| Compound | Space group | System | Theory | Remark | Result | lab value |
|---|---|---|---|---|---|---|
| trigonal Zn$_3$Si$_2$GeN$_6$ | No. 157 | substitutional Al on the Si site (AlSi), 1 of 6 replaced | SCAN | doubtful: the moment doesn't fit the electron count, so bands are partly filled on this k-mesh | computed max. energy gap near E$_F$ 0.409 eV; computed energy gap between occupied and unoccupied states 0.000 eV | - |
| MgCdSSe | P3m1 | Li substituting for Cd, 1 in 9 | PBEsol | - | computed max. energy gap near E$_F$ 1.814 eV; computed energy gap between occupied and unoccupied states 0.000 eV | - |
| monoclinic silicon disulfide | No. 14 | - | B3LYP | - | computed max. energy gap near E$_F$ 4.413 eV; computed energy gap between occupied and unoccupied states 4.413 eV | - |
| 8H-zinc sulphide | - | substitutional Sb on the S site (SbS) (site 4 of 4), 1 of 24 replaced | PBE | doubtful: the moment doesn't fit the electron count, so bands are partly filled on this k-mesh | computed max. energy gap near E$_F$ 1.515 eV; computed energy gap between occupied and unoccupied states 0.000 eV | undoped ZnS (8H, P63mc): band gap 3.83 eV |
| monoclinic AlGaPSb | No. 8 | biaxially strained by -1.5% in the ordered crystal's own (10$\bar{1}$0) plane | PBE+D3(BJ) | - | computed max. energy gap near E$_F$ 0.264 eV; computed energy gap between occupied and unoccupied states 0.264 eV | - |
| monoclinic SnSi$_5$C$_6$ | No. 5 | neutral C self-interstitial (C$_{i}$), calculated in a cell of 36 atoms | PBEsol+D3 | - | computed max. energy gap near E$_F$ 0.954 eV; computed energy gap between occupied and unoccupied states 0.000 eV | - |
| NaScNCl | R3m | neutral Sc-on-Na antisite, 52-atom cell | LDA | - | computed max. energy gap near E$_F$ 2.953 eV; computed energy gap between occupied and unoccupied states 0.176 eV | - |
| Cd3ZnS2Se2 | P1 | - | HSE06 | - | computed max. energy gap near E$_F$ 1.736 eV; computed energy gap between occupied and unoccupied states 1.736 eV | - |
| Sb2STe2 | R3m | - | r2SCAN+D3(BJ) | - | computed max. energy gap near E$_F$ 0.458 eV; computed energy gap between occupied and unoccupied states 0.458 eV | - |
| monoclinic GeSi$_3$O$_8$ | No. 10 | substitutional N on the O site (NO) (site 4 of 4), 12.5% N substitution | PBE0@PBE | doubtful | computed max. energy gap near E$_F$ 3.312 eV | - |
| Li2TaNbO6 | R3 | neutral Nb vacancy, 40-atom cell | PW91 | - | computed max. energy gap near E$_F$ 2.137 eV; computed energy gap between occupied and unoccupied states 0.000 eV | - |
| trigonal ZnMgO$_2$ | No. 156 | at a (0001) biaxial strain of +1.5% | HSE06@PBE | - | computed max. energy gap near E$_F$ 3.695 eV; computed energy gap between occupied and unoccupied states 3.695 eV | Mg0.5Zn0.5O (alloy): band gap 4.5 eV (film, metastable solid solution) |